Calculated properties

monoclinic HfO2 in P2_1/c, monoclinic, N-H pair (N_O–H_i), q = 0, 3-fold coordinated O site, host O–Hf bond lengths 2.04–2.14 Å by r²SCAN (remark: such values missed their lab check, which had only other elements; the frozen core may make Hf's shifts 10 to 20% too large) -> initial-state Hf 4f binding-energy shift from the perfect crystal (mean over 2 atoms 2.2 Å from the defect's centre) -0.14 eV, initial-state Hf 4f binding-energy shift from the perfect crystal (one atom 2.3 Å from the defect's centre) -0.13 eV, initial-state Hf 4f binding-energy shift from the perfect crystal (mean over 2 atoms 3.2 Å from the defect's centre) -0.01 eV